Calculated properties

Calculations on CsRbSe (Pnma) with r2SCAN+rVV10 shifted to the HSE06 gap yield a lowest photon energy with direct absorption coefficient α_dir ≥ 1 μm⁻¹ of 3.20 eV, a calculated absorption onset energy minus bandgap of 0.25 eV, a lowest photon energy with direct absorption coefficient α_dir ≥ 10 μm⁻¹ of 3.91 eV, a linear absorption coefficient (direct transitions, 589 nm) of 0.00 per μm and a η_max of an ideal 0.5 μm thick solar cell (direct transitions only) of 2.7 %.

Calculations on CsInO₂ (#33) with r2SCAN shifted to the HSE06 gap yield a lowest photon energy with direct absorption coefficient α_dir ≥ 1 μm⁻¹ of 3.47 eV, a calculated absorption onset energy minus bandgap of 0.03 eV, a lowest photon energy with direct absorption coefficient α_dir ≥ 10 μm⁻¹ of 4.01 eV, a linear absorption coefficient (direct transitions, 589 nm) of 0.00 per μm and a η_max of an ideal 0.5 μm thick solar cell (direct transitions only) of 1.4 %.

With r2SCAN+U+rVV10 shifted to the HSE06 gap, we obtain for KScVCl₆ (#163) a lowest photon energy with direct absorption coefficient α_dir ≥ 1 μm⁻¹ of 3.41 eV, a calculated absorption onset energy minus bandgap of 0.08 eV, a lowest photon energy with direct absorption coefficient α_dir ≥ 10 μm⁻¹ of 3.48 eV, a linear absorption coefficient (direct transitions, 589 nm) of 0.00 per μm and a η_max of an ideal 0.5 μm thick solar cell (direct transitions only) of 1.0 %.

Calculations on Y3TeI7 (P3m1) with r2SCAN+rVV10 shifted to the HSE06 gap yield a lowest photon energy with direct absorption coefficient α_dir ≥ 1 μm⁻¹ of 3.13 eV, a calculated absorption onset energy minus bandgap of 0.14 eV, a lowest photon energy with direct absorption coefficient α_dir ≥ 10 μm⁻¹ of 3.32 eV, a linear absorption coefficient (direct transitions, 589 nm) of 0.00 per μm and a η_max of an ideal 0.5 μm thick solar cell (direct transitions only) of 3.3 %.

With r2SCAN shifted to the HSE06 gap, we obtain for Tl₃As₂F₉ (#164) a lowest photon energy with direct absorption coefficient α_dir ≥ 1 μm⁻¹ of 4.36 eV, a calculated absorption onset energy minus bandgap of 0.76 eV, a lowest photon energy with direct absorption coefficient α_dir ≥ 10 μm⁻¹ of 4.46 eV, a linear absorption coefficient (direct transitions, 589 nm) of 0.00 per μm and a η_max of an ideal 0.5 μm thick solar cell (direct transitions only) of 0.0 %.

Calculations on K₃CaMg₂F₉ (#164) with r2SCAN shifted to the HSE06 gap yield a lowest photon energy with direct absorption coefficient α_dir ≥ 1 μm⁻¹ of 9.46 eV, a calculated absorption onset energy minus bandgap of 0.31 eV, a lowest photon energy with direct absorption coefficient α_dir ≥ 10 μm⁻¹ of 10.04 eV, a linear absorption coefficient (direct transitions, 589 nm) of 0.00 per μm and a η_max of an ideal 0.5 μm thick solar cell (direct transitions only) of 0.0 %.

With r2SCAN shifted to the HSE06 gap, we obtain for NaMoO3F (P21/m) a lowest photon energy with direct absorption coefficient α_dir ≥ 1 μm⁻¹ of 4.84 eV, a calculated absorption onset energy minus bandgap of 0.05 eV, a lowest photon energy with direct absorption coefficient α_dir ≥ 10 μm⁻¹ of 4.92 eV, a linear absorption coefficient (direct transitions, 589 nm) of 0.00 per μm and a η_max of an ideal 0.5 μm thick solar cell (direct transitions only) of 0.0 %.

With r2SCAN shifted to the HSE06 gap, we obtain for Gd₆NpO₁₂ (#148) a lowest photon energy with direct absorption coefficient α_dir ≥ 1 μm⁻¹ of 4.04 eV, a calculated absorption onset energy minus bandgap of 0.33 eV, a lowest photon energy with direct absorption coefficient α_dir ≥ 10 μm⁻¹ of 4.58 eV, a linear absorption coefficient (direct transitions, 589 nm) of 0.00 per μm and a η_max of an ideal 0.5 μm thick solar cell (direct transitions only) of 0.1 %.

With r2SCAN+rVV10 shifted to the HSE06 gap, we obtain for C₉H₁₆ClNO₅ (#2) a lowest photon energy with direct absorption coefficient α_dir ≥ 1 μm⁻¹ of 4.75 eV, a calculated absorption onset energy minus bandgap of 0.00 eV, a lowest photon energy with direct absorption coefficient α_dir ≥ 10 μm⁻¹ of 4.82 eV, a linear absorption coefficient (direct transitions, 589 nm) of 0.00 per μm and a η_max of an ideal 0.5 μm thick solar cell (direct transitions only) of 0.0 %.

Calculations on Al₉Si₂O₁₆(BO₃) (#8) with r2SCAN shifted to the HSE06 gap yield a lowest photon energy with direct absorption coefficient α_dir ≥ 1 μm⁻¹ of 7.48 eV, a calculated absorption onset energy minus bandgap of 0.68 eV, a lowest photon energy with direct absorption coefficient α_dir ≥ 10 μm⁻¹ of 8.42 eV, a linear absorption coefficient (direct transitions, 589 nm) of 0.00 per μm and a η_max of an ideal 0.5 μm thick solar cell (direct transitions only) of 0.0 %.

With r2SCAN shifted to the HSE06 gap, we obtain for Li₆PS₅I (#9) a lowest photon energy with direct absorption coefficient α_dir ≥ 1 μm⁻¹ of 4.23 eV, a calculated absorption onset energy minus bandgap of 0.82 eV, a lowest photon energy with direct absorption coefficient α_dir ≥ 10 μm⁻¹ of 4.84 eV, a linear absorption coefficient (direct transitions, 589 nm) of 0.00 per μm and a η_max of an ideal 0.5 μm thick solar cell (direct transitions only) of 0.2 %.

Calculations on Sr₂Zn₂O₂SeS (#156) with r2SCAN shifted to the HSE06 gap yield a lowest photon energy with direct absorption coefficient α_dir ≥ 1 μm⁻¹ of 3.22 eV, a calculated absorption onset energy minus bandgap of 0.12 eV, a lowest photon energy with direct absorption coefficient α_dir ≥ 10 μm⁻¹ of 3.95 eV, a linear absorption coefficient (direct transitions, 589 nm) of 0.00 per μm and a η_max of an ideal 0.5 μm thick solar cell (direct transitions only) of 2.3 %.

With r2SCAN+rVV10 shifted to the HSE06 gap, we obtain for CsNaWS₄ (#11) a lowest photon energy with direct absorption coefficient α_dir ≥ 1 μm⁻¹ of 2.95 eV, a calculated absorption onset energy minus bandgap of 0.29 eV, a lowest photon energy with direct absorption coefficient α_dir ≥ 10 μm⁻¹ of 3.08 eV, a linear absorption coefficient (direct transitions, 589 nm) of 0.00 per μm and a η_max of an ideal 0.5 μm thick solar cell (direct transitions only) of 4.8 %.

Calculations on SrSiF₆ (#148) with r2SCAN shifted to the HSE06 gap yield a lowest photon energy with direct absorption coefficient α_dir ≥ 1 μm⁻¹ of 10.48 eV, a calculated absorption onset energy minus bandgap of 0.58 eV, a lowest photon energy with direct absorption coefficient α_dir ≥ 10 μm⁻¹ of 11.00 eV, a linear absorption coefficient (direct transitions, 589 nm) of 0.00 per μm and a η_max of an ideal 0.5 μm thick solar cell (direct transitions only) of 0.0 %.

Calculations on C₈H₅NO₈U (#15) with r2SCAN+rVV10 shifted to the HSE06 gap yield a lowest photon energy with direct absorption coefficient α_dir ≥ 1 μm⁻¹ of 4.26 eV, a calculated absorption onset energy minus bandgap of 0.02 eV, a lowest photon energy with direct absorption coefficient α_dir ≥ 10 μm⁻¹ of 5.01 eV, a linear absorption coefficient (direct transitions, 589 nm) of 0.00 per μm and a η_max of an ideal 0.5 μm thick solar cell (direct transitions only) of 0.0 %.

Calculations on Rb3AlS3 (C2/m) with r2SCAN+rVV10 shifted to the HSE06 gap yield a lowest photon energy with direct absorption coefficient α_dir ≥ 1 μm⁻¹ of 4.28 eV, a calculated absorption onset energy minus bandgap of 0.45 eV, a lowest photon energy with direct absorption coefficient α_dir ≥ 10 μm⁻¹ of 4.73 eV, a linear absorption coefficient (direct transitions, 589 nm) of 0.00 per μm and a η_max of an ideal 0.5 μm thick solar cell (direct transitions only) of 0.0 %.

With r2SCAN+rVV10 shifted to the HSE06 gap, we obtain for Cs₂KPuCl₆ (#14) a lowest photon energy with direct absorption coefficient α_dir ≥ 1 μm⁻¹ of 6.05 eV, a calculated absorption onset energy minus bandgap of 2.28 eV, a lowest photon energy with direct absorption coefficient α_dir ≥ 10 μm⁻¹ of 6.33 eV, a linear absorption coefficient (direct transitions, 589 nm) of 0.00 per μm and a η_max of an ideal 0.5 μm thick solar cell (direct transitions only) of 0.0 %.

With r2SCAN+rVV10 shifted to the HSE06 gap, we obtain for C₃H₈O₆P₂Zn (#14) a lowest photon energy with direct absorption coefficient α_dir ≥ 1 μm⁻¹ of 7.18 eV, a calculated absorption onset energy minus bandgap of 0.11 eV, a lowest photon energy with direct absorption coefficient α_dir ≥ 10 μm⁻¹ of 8.08 eV, a linear absorption coefficient (direct transitions, 589 nm) of 0.00 per μm and a η_max of an ideal 0.5 μm thick solar cell (direct transitions only) of 0.0 %.

Calculations on Dy3TaO7 (C2221) with r2SCAN shifted to the HSE06 gap (remark: 4f levels left out) yield a lowest photon energy with direct absorption coefficient α_dir ≥ 1 μm⁻¹ of 5.48 eV, a calculated absorption onset energy minus bandgap of 0.37 eV, a lowest photon energy with direct absorption coefficient α_dir ≥ 10 μm⁻¹ of 6.03 eV, a linear absorption coefficient (direct transitions, 589 nm) of 0.00 per μm and a η_max of an ideal 0.5 μm thick solar cell (direct transitions only) of 0.0 %.

With r2SCAN+rVV10 shifted to the HSE06 gap, we obtain for SnF₄ (#68) a lowest photon energy with direct absorption coefficient α_dir ≥ 1 μm⁻¹ of 5.59 eV, a calculated absorption onset energy minus bandgap of 0.07 eV, a lowest photon energy with direct absorption coefficient α_dir ≥ 10 μm⁻¹ of 6.12 eV, a linear absorption coefficient (direct transitions, 589 nm) of 0.00 per μm and a η_max of an ideal 0.5 μm thick solar cell (direct transitions only) of 0.0 %.

Calculations on Cs₂RbBi₂Cl₉ (#150) with r2SCAN+rVV10 shifted to the HSE06 gap yield a lowest photon energy with direct absorption coefficient α_dir ≥ 1 μm⁻¹ of 3.96 eV, a calculated absorption onset energy minus bandgap of 0.03 eV, a lowest photon energy with direct absorption coefficient α_dir ≥ 10 μm⁻¹ of 4.24 eV, a linear absorption coefficient (direct transitions, 589 nm) of 0.00 per μm and a η_max of an ideal 0.5 μm thick solar cell (direct transitions only) of 0.0 %.

With r2SCAN shifted to the HSE06 gap, we obtain for BaMg2OsH8 (P42/mmc) a lowest photon energy with direct absorption coefficient α_dir ≥ 1 μm⁻¹ of 4.23 eV, a calculated absorption onset energy minus bandgap of 0.92 eV, a lowest photon energy with direct absorption coefficient α_dir ≥ 10 μm⁻¹ of 4.93 eV, a linear absorption coefficient (direct transitions, 589 nm) of 0.00 per μm and a η_max of an ideal 0.5 μm thick solar cell (direct transitions only) of 0.3 %.

With r2SCAN shifted to the HSE06 gap, we obtain for K2Tl2CdF6 (C2/m) a lowest photon energy with direct absorption coefficient α_dir ≥ 1 μm⁻¹ of 5.05 eV, a calculated absorption onset energy minus bandgap of 0.35 eV, a lowest photon energy with direct absorption coefficient α_dir ≥ 10 μm⁻¹ of 5.20 eV, a linear absorption coefficient (direct transitions, 589 nm) of 0.00 per μm and a η_max of an ideal 0.5 μm thick solar cell (direct transitions only) of 0.0 %.

With r2SCAN+U shifted to the HSE06 gap, we obtain for SrMoF5 (C2/c) a lowest photon energy with direct absorption coefficient α_dir ≥ 1 μm⁻¹ of 4.75 eV, a calculated absorption onset energy minus bandgap of 0.86 eV, a lowest photon energy with direct absorption coefficient α_dir ≥ 10 μm⁻¹ of 7.80 eV, a linear absorption coefficient (direct transitions, 589 nm) of 0.00 per μm and a η_max of an ideal 0.5 μm thick solar cell (direct transitions only) of 0.0 %.